First-principles data

F4 Ge2 O1 (space group #9), neutral fluorine vacancy (site 4 of 4), pure-element reservoirs, 28-atom supercell by r²SCAN+rVV10 => defect formation energy 4.39 eV